According to r2SCAN+rVV10, Cr2 Np1 Rb3 Se6 (C2/m, monoclinic) has a DOS effective mass md* of the conduction band of 3.0 m_0, an effective density of states for electrons at T = 300 K of 1.3e+20 per cm³, an energy difference from the first conduction band to the next with the same spin of 0.02 eV, an opposite-spin CB edge relative to the overall CB minimum of 0.70 eV, a hole eff. mass of 4.6 m_0 and a valence-band density-of-states effective mass of 4.6 m_0.
At the r2SCAN level, Al1 Ni2 Si1 (P21, monoclinic) shows a minimum nickel–silicon bond distance d_min of 2.29 Å and a minimum nickel–aluminum bond distance d_min of 2.41 Å.
According to r2SCAN, B10 Ru1 Y2 (Pbam, orthorhombic) has a mean atoms-in-molecules (AIM) basin volume for Y of 14.2 Å^3, a mean atoms-in-molecules (AIM) basin volume for Ru of 16.1 Å^3 and a mean atoms-in-molecules (AIM) basin volume for B of 9.0 Å^3.
At the r2SCAN level, Ge1 Ta2 (I4/mcm, tetragonal) shows a 5d orbital population per Ta atom (occupied states) of 4.1, a mean energy of the filled tantalum 5d states measured from the Fermi level of -2.60 eV, a 4s orbital population per Ge atom (occupied states) of 1.2, a mean energy of the filled germanium 4s states measured from the Fermi level of -10.40 eV, a 4p orbital population per Ge atom (occupied states) of 2.9 and a mean energy of the filled germanium 4p states measured from the Fermi level of -4.68 eV.
According to r2SCAN+U+rVV10, Br6 Na2 Pb1 V1 (R3, rhombohedral) has an average electron effective mass of 1.10 m_0.
At the r2SCAN level, Ni2 Pt2 V1 (C2/m, monoclinic) shows an intraband plasma frequency of 3.65 eV, a square root of the mean-square Fermi velocity of 2.53 ×10⁵ m/s, a ρλ of 10.8 ×10⁻¹⁶ Ω m², a minimum plasma frequency of 3.25 eV, a max. plasma freq. of 3.86 eV and a resistivity × MFP along the best axis of 9.76 ×10⁻¹⁶ Ω m².
At the r2SCAN level, Cu2PtSn (Pmmn) shows an unscreened Drude plasma energy of 6.97 eV, a lowest principal unscreened plasma frequency of 6.21 eV, a lowest bulk plasmon energy of 15.60 eV, a quasi-static Q_LSPR (−ε1/ε2) at 633 nm of 0.44, a solar-weighted absorptance of an optically thick sample of 32 % and a T_vis of a 10 nm film of 35 %.
According to r2SCAN, Ca1 Cu6 Mg6 (Immm, orthorhombic) has an E_form of -0.08 eV atom⁻¹.